Computed values

β-Ag2Te (P21/c), +1.5% biaxial strain in the (001) plane
functional: r2SCAN
mean density of states in a window of roughly ±0.4 eV centred on EF: 0.136 states/eV per atom
strain energy: 2.317 meV atom⁻¹
⟨σ∥⟩ (tension positive): 1.052 GPa

HTT La2CuO4
functional: AM05
remark: doubtful: it includes the strain energy of another functional's geometry
ΔHf: -2.60 eV per atom

Pb2BiTaO6 (P4/mmm)
functional: r2SCAN
mean density of states in a window of roughly ±0.2 eV centred on EF: 0.160 states/eV per atom

β-GaSe (P63/mmc)
functional: LDA
lowest zone-center optical phonon frequency (negative if imaginary): 22.06 cm-1

Pb4SnS3Te2 (I4mm)
functional: SevenNet-l3i5 (machine-learned potential)
remark: without LO-TO splitting
highest Γ-point phonon frequency: 226 cm-1

Pb2CGe (R3m)
functional: PET-OMAD-S (machine-learned potential)
ΔHf: 1.03 eV per atom

Ag3PS4 (Pmn21), +1.2% biaxial strain parallel to (001)
functional: r2SCAN
directional harmonic mean hole mass ⟨1/mh*⟩⁻¹: 1.221 m0
strain energy: 1.416 meV atom⁻¹
⟨σ∥⟩ (tension positive): 0.955 GPa

AlGa3P4 (P-43m), -1.2% biaxial strain in the (001) plane
functional: WC
electron effective mass: 0.31 m0